First-principles data

We ran r2SCAN+rVV10 on marcasite-type ruthenium diantimonide and found that its shear elastic modulus is 90 GPa and its Young's modulus E is 220 GPa.

When Y2Th4SnSe12 (C2/m) is calculated with r2SCAN+rVV10, the compression modulus is 30 GPa.